With r2SCAN+rVV10, we obtain for tricarbonyl(trimethylenemethane)ruthenium adsorbed on a full inhibitor layer of acetylacetone (enol) (bound by Hacac + OH* → C5H7O2* + H2O; 2.8 per nm²), less one molecule per cell, on native cobalt oxide, modelled as wurtzite CoO(0001) with 5.7 bridging OH/nm² (slab cell with a surface area of 1.40 nm²) (remark: not checked against measurements) a molecular adsorption energy (negative if bound) of -0.70 eV.

Calculations on the second intermediate in the aqueous cleavage of the Si-O bond of Si(OH)3-OSiH3 (a cluster model of SiO2) by HF with H3PO4 (3 further explicit waters, etchant at 1 mol/L, its parts already together, associative path; at this point: adduct) with ωB97M-V/SMD//B3LYP-D4 yield a Si-O Wiberg bond order (bond to the leaving group) of 0.37, an intrinsic atomic orbital charge on the central Si of 1.93 e, an intrinsic atomic orbital charge on the leaving O of -0.85 e and a Si-F Wiberg bond order (new bond) of 0.53.

Calculations on the reaction Hf(NMe2)4 → HfC8H24N4(H)* (in which the surface's O-H bond parts, with what it took from the surface in brackets; Hf(NMe2)4 = tetrakis(dimethylamido)hafnium) at a full inhibitor layer of benzenethiol (bound by PhSH + OH* → C6H5S* + H2O; 4.2 per nm²) on amorphous HfO$_{2}$ with 6.7 OH per 100 Å² of surface (slab cell with a surface area of 1.19 nm²) with r2SCAN+rVV10 (remark: an unconfirmed saddle; one patch of a glass that a learned potential made; other bonds change too) yield a reacting N-H distance at the transition state of 1.42 Å and a reacting O-H distance at the transition state of 1.16 Å.

With HSE06, we obtain for an extra O atom at the dangling bond of a Si atom bound to three C atoms near the interface of SiO$_{2}$ on the (0001) and (000-1) faces of 4H-SiC (interface 1 (SiO$_{2}$ on the silicon face, (0001), of 4H-SiC), 0.8 Å into the 4H-SiC) (remark: one site in one model; shallow levels aren't counted; a lower structure may be missing; the passivant also bonds to other atoms; the defect moves or rebonds away from this site) a stable charge with the Fermi level at the VBM of 4H-SiC of 1 e and a stable charge with the Fermi level at the CBM of 4H-SiC of -1 e.

Calculations on Al on Cu's site paired with one Cu vacancy in CuAl (C2/m) (cell with β = 125°) with PBEsol + transition-state theory with r2SCAN vibrations (remark: the same calculation in r2SCAN missed its lab check on diffusion in compounds; a lower path may exist; the path runs obliquely to this direction) yield a log10 of the defect's own diffusion coefficient in cm²/s at 300 °C (along c) of -15.0.

With rev-vdW-DF2, we obtain for Ta(CH$_{3}$)$_{2}$(NH$_{2}$)Cl$_{2}$ on N-terminated ε-TaN(10$\bar{1}$1) (remark: some starts fell apart, so it may be short-lived) a net Bader charge on the adsorbate of -0.77 e, a work function change on adsorption (one adsorbate per 1.12 nm²) of 0.47 eV and a highest harmonic wavenumber of the adsorbate of 3432 cm-1.

Calculations on the reaction NMe2* → MeN=CH2* + H* (ligand's decomposition on a metal; following HNMe2 → NMe2* + H) on bare Ru(0001) (1.01 nm² cell) with RPBE//r2SCAN+rVV10 yield an activation barrier of 0.45 eV and a reverse barrier of 0.69 eV.

Calculations on the gas-phase dissociation SnCl3(NH2) → SnCl3 + NH2 with PBE0-D3(BJ)//ωB97X-D3(BJ) (remark: not checked against measurements) yield a bond dissociation energy at 0 K of 2.88 eV.